optB88-vdW//rev-vdW-DF2 run on reaction 3 MoH2Cp2(g) + 4/3 SiH3Cl(g) → Mo3Si(s) + 1/3 SiCl4(g) + 6 CpH(g) + 2 H2(g) (remark: this method missed its lab check, putting depositions too far uphill) finished: electronic reaction energy = -0.73 eV, reaction free energy with each gas at 1 bar (200 °C) = -3.54 eV, reaction free energy with each gas at 1 bar (300 °C) = -4.16 eV, reaction free energy with each gas at 1 bar (400 °C) = -4.76 eV
optB88-vdW//rev-vdW-DF2 run on reaction 8/3 CoAl(s) + Co(acac)2(g) → 4/3 Al2O3(s) + 11/3 Co(s) + 13/2 C(s) + 7/2 CH4(g), acac: acetylacetonate (remark: this method missed its lab check, putting depositions too far uphill) finished: electronic reaction energy = -14.12 eV, reaction free energy with each gas at 1 bar (200 °C) = -15.25 eV, reaction free energy with each gas at 1 bar (300 °C) = -15.44 eV, reaction free energy with each gas at 1 bar (400 °C) = -15.61 eV
rev-vdW-DF2 run on the reaction 3 Rh(C2H4)2Cp(g) + 4 SiH3N(CH3)2(g) → Rh3Si4(s) + 3 CpH(g) + 4 CH3NCH2(g) + 6 C2H4(g) + 13/2 H2(g) (remark: this method missed its lab check, putting depositions too far uphill) finished: electronic reaction energy = 1.23 eV, reaction free energy with each gas at 1 bar (200 °C) = -7.89 eV, reaction free energy with each gas at 1 bar (300 °C) = -9.57 eV, reaction free energy with each gas at 1 bar (400 °C) = -11.24 eV
RPBE//rev-vdW-DF2 run on reaction 1/2 NiSi(s) + Si2Cl6(g) → 1/2 NiSi2(s) + 3/2 SiCl4(g) (remark: not checked against measurements) finished: electronic reaction energy = -0.12 eV, reaction free energy with each gas at 1 bar (200 °C) = -0.39 eV, reaction free energy with each gas at 1 bar (300 °C) = -0.44 eV, reaction free energy with each gas at 1 bar (400 °C) = -0.49 eV
optB88-vdW//rev-vdW-DF2 run on reaction NbCp(CO)4(g) + Si2Cl6(g) + 23/6 H2(g) → NbSi2(s) + 5/3 CH3CCH(g) + 4 CO(g) + 6 HCl(g) (remark: this method missed its lab check, putting depositions too far uphill) finished: electronic reaction energy = 9.31 eV, reaction free energy with each gas at 1 bar (200 °C) = 4.71 eV, reaction free energy with each gas at 1 bar (300 °C) = 3.80 eV, reaction free energy with each gas at 1 bar (400 °C) = 2.90 eV
r2SCAN+rVV10//rev-vdW-DF2 run on reaction 1/2 [RhCl(PF3)2]2(g) + 1/6 (CH3)2NNH2(g) → Rh(s) + 2 PF3(g) + 1/3 HCN(g) + HCl(g) (remark: this method missed its lab check, putting depositions too far uphill) finished: electronic reaction energy = 2.20 eV, reaction free energy with each gas at 1 bar (200 °C) = -0.05 eV, reaction free energy with each gas at 1 bar (300 °C) = -0.46 eV, reaction free energy with each gas at 1 bar (400 °C) = -0.87 eV
RPBE//rev-vdW-DF2 run on reaction 13/3 Al(C2H5)3(g) + TiBr4(g) → Al3Ti(s) + 4/3 AlBr3(g) + 13 C2H4(g) + 13/2 H2(g) (remark: this method missed its lab check, putting depositions too far uphill) finished: electronic reaction energy = 9.35 eV, reaction free energy with each gas at 1 bar (200 °C) = -1.87 eV, reaction free energy with each gas at 1 bar (300 °C) = -3.83 eV, reaction free energy with each gas at 1 bar (400 °C) = -5.76 eV
optB88-vdW//rev-vdW-DF2 run on reaction Ru(tmm)(CO)3(g) + 2 N2H4(g) → Ru(s) + 2 C2H4(g) + 3 CO(g) + 3 H2(g) + 2 N2(g), tmm: trimethylenemethane (remark: this method missed its lab check, putting depositions too far uphill) finished: electronic reaction energy = 1.91 eV, reaction free energy with each gas at 1 bar (200 °C) = -3.80 eV, reaction free energy with each gas at 1 bar (300 °C) = -4.78 eV, reaction free energy with each gas at 1 bar (400 °C) = -5.75 eV
RPBE//rev-vdW-DF2 run on reaction TiCpCl3(g) + 7/6 Si3H8(g) → TiSi2(s) + CpH(g) + 3/2 SiCl2(g) + 25/6 H2(g) (remark: this method missed its lab check, putting depositions too far uphill) finished: electronic reaction energy = 2.48 eV, reaction free energy with each gas at 1 bar (200 °C) = -0.20 eV, reaction free energy with each gas at 1 bar (300 °C) = -0.70 eV, reaction free energy with each gas at 1 bar (400 °C) = -1.21 eV
rev-vdW-DF2 run on the reaction MoF5(g) + 5 SiH(CH3)3(g) → Mo(s) + 5 SiF(CH3)3(g) + 5/2 H2(g) (remark: this method missed its lab check, putting depositions too far uphill) finished: electronic reaction energy = -6.32 eV, reaction free energy with each gas at 1 bar (200 °C) = -6.94 eV, reaction free energy with each gas at 1 bar (300 °C) = -7.05 eV, reaction free energy with each gas at 1 bar (400 °C) = -7.17 eV
RPBE//rev-vdW-DF2 run on reaction Ta(CH3)3Cl2(g) + 2 SiCl4(g) + 13/2 H2(g) → TaSi2(s) + 3 CH4(g) + 10 HCl(g) (remark: this method missed its lab check, putting depositions too far uphill) finished: electronic reaction energy = 3.09 eV, reaction free energy with each gas at 1 bar (200 °C) = 1.01 eV, reaction free energy with each gas at 1 bar (300 °C) = 0.52 eV, reaction free energy with each gas at 1 bar (400 °C) = 0.05 eV
optB88-vdW//rev-vdW-DF2 run on overall ALD reaction IrF6(g) + 3 CH3CH2I(g) → Ir(s) + 3 C2H2(g) + 6 HF(g) + 3 HI(g) (remark: this method missed its lab check, putting depositions too far uphill) finished: electronic reaction energy = 4.09 eV, reaction free energy with each gas at 1 bar (200 °C) = -2.14 eV, reaction free energy with each gas at 1 bar (300 °C) = -3.27 eV, reaction free energy with each gas at 1 bar (400 °C) = -4.41 eV
r2SCAN+rVV10//rev-vdW-DF2 run on reaction Ru(Me-amd)2(CO)2(g) + SiH3N(CH3)2(g) → RuSi(s) + 2 CH3NCCH2(g) + CH3NCH2(g) + 2 HCN(g) + 2 CO(g) + 5 H2(g), Me-amd: N,N'-dimethylacetamidinate (remark: this method missed its lab check, putting depositions too far uphill) finished: electronic reaction energy = 9.91 eV, reaction free energy with each gas at 1 bar (200 °C) = 1.90 eV, reaction free energy with each gas at 1 bar (300 °C) = 0.51 eV, reaction free energy with each gas at 1 bar (400 °C) = -0.89 eV
RPBE//rev-vdW-DF2 run on reaction Pt(MeCp)(CH3)3(g) + SiH2I2(g) → PtSi(s) + cyclo[C(CH2)CHCHCHCH](g) + 3/2 C2H4(g) + 2 H2(g) + 2 HI(g) (remark: this method missed its lab check, putting depositions too far uphill) finished: electronic reaction energy = 1.27 eV, reaction free energy with each gas at 1 bar (200 °C) = -1.98 eV, reaction free energy with each gas at 1 bar (300 °C) = -2.54 eV, reaction free energy with each gas at 1 bar (400 °C) = -3.10 eV
RPBE//rev-vdW-DF2 run on the reaction Sc(Me-amd)3(g) + 3 Al(CH3)3(g) → Al3Sc(s) + 3 CH3CHNCH3(g) + 9/2 C2H4(g) + 3 HCN(g) + 6 H2(g), Me-amd: N,N'-dimethylacetamidinate (remark: this method missed its lab check, putting depositions too far uphill) finished: electronic reaction energy = 10.98 eV, reaction free energy with each gas at 1 bar (200 °C) = 2.22 eV, reaction free energy with each gas at 1 bar (300 °C) = 0.69 eV, reaction free energy with each gas at 1 bar (400 °C) = -0.83 eV
rev-vdW-DF2 run on WO2Cl2(g) + 5 SiH2Cl2(g) → WSi2(s) + SiCl2(g) + 2 SiO(g) + 10 HCl(g) (remark: this method missed its lab check, putting depositions too far uphill) finished: electronic reaction energy = 9.80 eV, reaction free energy with each gas at 1 bar (200 °C) = 5.23 eV, reaction free energy with each gas at 1 bar (300 °C) = 4.33 eV, reaction free energy with each gas at 1 bar (400 °C) = 3.44 eV
optB88-vdW//rev-vdW-DF2 run on the reaction 2 WOF4(g) + 3 SiCl4(g) + 6 H2(g) → W(s) + WO2F2(g) + 3 SiF2(g) + 12 HCl(g) (remark: this method missed its lab check, putting depositions too far uphill) finished: electronic reaction energy = 10.06 eV, reaction free energy with each gas at 1 bar (200 °C) = 5.72 eV, reaction free energy with each gas at 1 bar (300 °C) = 4.84 eV, reaction free energy with each gas at 1 bar (400 °C) = 3.98 eV
RPBE//rev-vdW-DF2 run on reaction RhH(PF3)4(g) + AlCl3(g) + H2(g) → RhAl(s) + 4 PF3(g) + 3 HCl(g) (remark: this method missed its lab check, putting depositions too far uphill) finished: electronic reaction energy = 2.31 eV, reaction free energy with each gas at 1 bar (200 °C) = -0.79 eV, reaction free energy with each gas at 1 bar (300 °C) = -1.39 eV, reaction free energy with each gas at 1 bar (400 °C) = -1.97 eV
r2SCAN+rVV10//rev-vdW-DF2 run on the reaction 1/2 [Cu(iPr-amd)]2(g) + 2 Al(C2H5)3(g) → CuAl(s) + Al(iPr-amd)(C2H5)2(g) + 4 C2H4(g) + 2 H2(g), iPr-amd: N,N'-diisopropylacetamidinate (remark: this method missed its lab check, putting depositions too far uphill) finished: electronic reaction energy = 1.20 eV, reaction free energy with each gas at 1 bar (200 °C) = -2.07 eV, reaction free energy with each gas at 1 bar (300 °C) = -2.64 eV, reaction free energy with each gas at 1 bar (400 °C) = -3.21 eV
r2SCAN+rVV10//rev-vdW-DF2 run on reaction Ni(acac)2(g) + 5 AlH3(N(CH3)3)(g) → NiAl3(s) + 2 AlH2(acac)(g) + 5 N(CH3)3(g) + 11/2 H2(g), acac: acetylacetonate (remark: this method missed its lab check, putting depositions too far uphill) finished: electronic reaction energy = -4.03 eV, reaction free energy with each gas at 1 bar (200 °C) = -8.24 eV, reaction free energy with each gas at 1 bar (300 °C) = -9.05 eV, reaction free energy with each gas at 1 bar (400 °C) = -9.86 eV
RPBE//rev-vdW-DF2 run on the reaction 2/3 Ru3(CO)12(g) + 9 SiH2Cl2(g) → Ru2Si3(s) + 6 SiHCl3(g) + 8 CO(g) + 6 H2(g) (remark: this method missed its lab check, putting depositions too far uphill) finished: electronic reaction energy = 2.48 eV, reaction free energy with each gas at 1 bar (200 °C) = -4.33 eV, reaction free energy with each gas at 1 bar (300 °C) = -5.59 eV, reaction free energy with each gas at 1 bar (400 °C) = -6.86 eV
rev-vdW-DF2 run on reaction Ru(EtCp)2(g) + AlH3(N(CH3)3)(g) → RuAl(s) + 2 cyclo[C(CHCH3)CHCHCHCH](g) + N(CH3)3(g) + 5/2 H2(g) (remark: this method missed its lab check, putting depositions too far uphill) finished: electronic reaction energy = 1.20 eV, reaction free energy with each gas at 1 bar (200 °C) = -1.62 eV, reaction free energy with each gas at 1 bar (300 °C) = -2.13 eV, reaction free energy with each gas at 1 bar (400 °C) = -2.65 eV
r2SCAN+rVV10//rev-vdW-DF2 run on reaction Co(EtCp)2(g) + Al(C2H5)3(g) → CoAl(s) + 2 cyclo[C(CHCH3)CHCHCHCH](g) + 2 C2H4(g) + C2H6(g) + 3/2 H2(g) (remark: this method missed its lab check, putting depositions too far uphill) finished: electronic reaction energy = 2.46 eV, reaction free energy with each gas at 1 bar (200 °C) = -0.91 eV, reaction free energy with each gas at 1 bar (300 °C) = -1.52 eV, reaction free energy with each gas at 1 bar (400 °C) = -2.11 eV
RPBE//rev-vdW-DF2 run on reaction NiCp(NO)(g) + Si2H6(g) → NiSi2(s) + 1/3 CpH(g) + 2/3 C2H2(g) + HCN(g) + CO(g) + 10/3 H2(g) (remark: this method missed its lab check, putting depositions too far uphill) finished: electronic reaction energy = 0.44 eV, reaction free energy with each gas at 1 bar (200 °C) = -2.60 eV, reaction free energy with each gas at 1 bar (300 °C) = -3.15 eV, reaction free energy with each gas at 1 bar (400 °C) = -3.72 eV